Computed values

| formula | method | remark | base-10 logarithm of the forward reaction rate constant in s⁻¹ at 200 °C | base-10 logarithm of the forward reaction rate constant in s⁻¹ at 300 °C | base-10 logarithm of the forward reaction rate constant in s⁻¹ at 400 °C | log10 of the reverse rate constant in s⁻¹ at 300 °C, per site at unit coverages |
|---|---|---|---|---|---|---|
| surface reaction Mo(NH)I(ads) → MoNI(ads) + H(ads) on the Mo/N-terminated (001) plane of β-Mo2N | harmonic transition-state theory on RPBE//rev-vdW-DF2 | the program warned about an electronic state | 3.3 | 5.0 | 6.2 | 3.4 |
| *HCOO → *CO2 + *H over W(110) | harmonic transition-state theory on r²SCAN+rVV10//rev-vdW-DF2 | the same calculation in rev-vdW-DF2 missed its lab check on barriers | 7.7 | 8.7 | 9.5 | 5.2 |
| reaction MoCp(CO)2* → Mo(CO)2* + (Cp)* on Mo(110) | harmonic transition-state theory on RPBE//rev-vdW-DF2 | a much lower path may exist; DFT didn't follow the whole path | -8.5 | -4.8 | -2.1 | 2.8 |
| SiF2CH3* → SiFCH3* + F* step on ruthenium/silicon-terminated CsCl-type RuSi(110) | harmonic transition-state theory on rev-vdW-DF2 | this method missed its lab check on barriers | 4.7 | 6.1 | 7.1 | 10.8 |